{"compound": "ordered CdSe₀.₅Te₀.₅ (110) surface", "space_group": "I4̄2d", "system": "slab thickness = 4.4 Å", "method": "r2SCAN", "γ_surf [J/m^2]": 0.26}